Computed values

monoclinic ethenetetracarbonitrile (P21/c) by DD-RSH-CAM → computed band gap Eg 4.70 eV